vanadium pentafluoride (P212121) by r2SCAN+rVV10 => closest V–F contact distance 1.70 Å
Ca3ZrZn4 (P4/mmm) by r²SCAN => closest Zr–Zn contact distance 2.89 Å, closest Ca–Zn contact distance 3.10 Å